DFT results

r²SCAN gives a Ga atom (bonded to 4 O; 3.82 Å from the defect) at an O vacancy (charge +2; the missing O was bonded to 1 Ga and 2 Zn; nearest metals Zn at 2.3 Å, Ga at 2.3 Å, Ga at 3.0 Å, Zn at 3.2 Å and Ga at 3.8 Å) in low-density non-crystalline InGaZnO$_4$ (mass density 5.53 g/cm³) (remark: not checked against measurements; a learned potential made the glass; includes a lasting rearrangement of the glass; without the cell's charged background, about 0.2 eV higher per unit of positive charge; with the core hole its sign may differ) an initial-state chemical shift of the Ga 1s binding energy from its mean in the defect-free film of 0.13 eV and an initial-state Ga 1s core-level shift (CLS) from the same atom's binding energy in the pristine structure of -0.09 eV.
r²SCAN+rVV10 predicts that a full inhibitor layer of diethyl disulfide (bound by Et2S2 → 2 C2H5S*) on bare Mo(110) (1.54 nm² cell, 2.6 molecules per nm²) has a largest opening diameter after removal of the most weakly bound molecule of 3.9 angstrom, a fractional surface coverage by the molecules' van der Waals spheres of 0.94, a largest opening diameter of 0.7 angstrom and a mean height of the topmost atoms of the molecules above the surface of 5.1 angstrom.
HSE06-D3//r²SCAN+rVV10 predicts that clean anatase TiO$_2$(101) with adsorbed BH$_3$ (molecular adsorbate, areal density 0.86 nm⁻²) (remark: not checked against measurements; counts from the monomer, though the vapour can be largely dimers) has an adsorption energy (negative if bound) of -1.66 eV.
r²SCAN predicts that an O atom (bonded to 1 In, 1 Ga and 1 Zn; 3.41 Å from the defect) at an O vacancy (charge 0; the missing O was bonded to 1 In and 2 Zn; nearest metals In at 1.8 Å, Zn at 1.8 Å, Zn at 2.2 Å, Zn at 2.8 Å and In at 3.4 Å) in amorphous In-Ga-Zn oxide (In:Ga:Zn = 1:1:2) (remark: such values missed their lab check; a learned potential made the glass) has a C_Q(¹⁷O) of 3.61 MHz and a quadrupole asymmetry parameter η of 0.81.
PBE0-D3(BJ)//ωB97X-D3(BJ) gives the gas-phase dissociative electron attachment e⁻ + BMe2(NMe2) → BMe2⁻ + NMe2 (remark: not checked against measurements) a thermochemical threshold at 0 K of 5.20 eV.
r²SCAN gives interstitial H in amorphous In-Ga oxide (In:Ga = 1:2) (charge -1, with H bonded to In at 1.86 Å, In at 1.97 Å, and 2.58 Å from the nearest O) (remark: a learned potential made the glass; this method's wavenumbers just missed their lab check) a top harmonic frequency among the H vibrations of 1338 1/cm and a Bader charge on H of -0.41 e.
unimolecular rate theory on r²SCAN-D4//PBE0-D3(BJ) gives gaseous CH3C(CH2)NC(CH3)NCCH2 (partial pressure 10 Pa in 100 Pa of N$_2$) (remark: the same calculation in ωB97M-V missed its lab check on main-group rates; faster routes may be missing) a log10 of the upper limit to the total single-step unimolecular decomposition rate in s⁻¹ at 100 °C of -11.6, a log10 of the upper limit to the total single-step unimolecular decomposition rate in s⁻¹ at 200 °C of -5.0, a log10 of the upper limit to the total single-step unimolecular decomposition rate in s⁻¹ at 300 °C of -0.6, a log10 of the upper limit to the total single-step unimolecular decomposition rate in s⁻¹ at 400 °C of 2.4 and a conservative (lower-bound) decomposition temperature, total one-step unimolecular rate of 0.01 s⁻¹ of 265 °C.
ωB97M-V//ωB97X-D3(BJ) predicts that gas-phase elimination of an atomic oxygen anion from VOF$_2$⁻ to leave VF$_2$ (remark: not checked against measurements; unsure, as CCSD(T) disagrees) has a ΔE$_{diss}$(0 K) of 6.37 eV.
harmonic transition-state theory on r²SCAN+rVV10//rev-vdW-DF2 gives the loss of one Br atom from adsorbed Ti(NH$_3$)Br$_3$ to the N/Ti-terminated TiN(100) surface, leaving Ti(NH$_3$)Br$_2$* and Br* (remark: the same calculation in rev-vdW-DF2 missed its lab check on barriers) a log10 of the forward rate coefficient in s⁻¹ at 200 °C of 4.1, a log10 of the forward rate coefficient in s⁻¹ at 300 °C of 5.8, a log10 of the forward rate coefficient in s⁻¹ at 400 °C of 6.9 and a log10 of the site-normalized backward rate constant in s⁻¹ at unit coverages, 300 °C of 11.3.
RPBE//rev-vdW-DF2 gives the reaction MoCp(NH)* → MoCpN* + H* on Mo/N-terminated β-Mo2N(001) (remark: this method puts whole depositions too far uphill) a ΔE$_r$ (each adsorbed species calculated separately) of 0.52 eV.
r²SCAN+rVV10 predicts that pseudomorphic V/Pd(100) (1 atomic layer) (remark: the slab's magnetism may be an artefact) has a vacuum level relative to the Fermi level of 4.17 eV, a nearest-neighbour distance between first-layer atoms and substrate Pd atoms of 2.61 angstrom, a net Bader charge per atom of the first layer of 0.65 e, a magnitude of the Hirshfeld spin moment per top-layer atom of 3.00 Bohr magnetons and a d-band center of the topmost atomic layer (E$_F$ = 0) of 0.58 eV.
PBE0-D3(BJ)/SMD//B3LYP-D4 with 12 explicit outer waters gives the aqueous equilibrium [La(H2O)9]³⁺ + Cl⁻ ⇌ [LaCl(H2O)7]²⁺ + 2 H2O (remark: the same calculation in ωB97M-V/SMD missed its lab check; the method's mean absolute error on like measurements is 2.2 log units; a species may have a lower form) a binding constant expressed as log10 K at 25 °C of -1.0.
PBE0-D3(BJ)//ωB97X-D3(BJ) gives the gas-phase dissociative ionization e⁻ + Ta(NtBu)(OH)2 → Ta(OH)2⁺ + NtBu + 2 e⁻ (remark: not checked against measurements; a ground state's spin is unsure) a thermochemical threshold at 0 K of 12.59 eV.
r²SCAN with HSE06 band edges predicts that carbon at an interstitial site in c-In$_2$O$_3$ (optimal growth conditions for doping, C at 0 eV on a chemical-potential scale where the pure element is 0) (remark: a lower state may be missing; not checked against measurements) has a formation energy at the VBM for charge state +2 of -1.35 eV.
HSE06 on r²SCAN+rVV10 geometries gives h-BN-like GaN with 16.7% Yb substitution on the cation sublattice, layers constrained to be planar (no applied stress, one SQS realization with cell contents Ga$_{40}$Yb$_8$N$_{48}$) (remark: not checked against measurements; 4f levels left out) a ΔE$_v$ relative to wurtzite (anion alignment) of 0.73 eV and a CBM relative to wurtzite CBM (aligned at the anions) of -0.10 eV.
r²SCAN gives interstitial W in Dy2O3 in Ia-3 (remark: the spin is unsure; a lower state may be missing; 4f moments left out) an unpaired-spin count for q = 0 of 0.0, an on-site magnetic moment of W in the +5 charge state, integrated over the PAW sphere of 0.73 Bohr magnetons, an on-site magnetic moment of W in the +4 charge state, integrated over the PAW sphere of 1.41 Bohr magnetons, an on-site magnetic moment of W in the +3 charge state, integrated over the PAW sphere of 2.20 Bohr magnetons, an on-site magnetic moment of W in the +2 charge state, integrated over the PAW sphere of 1.48 Bohr magnetons and an on-site magnetic moment of W in the +1 charge state, integrated over the PAW sphere of 0.69 Bohr magnetons.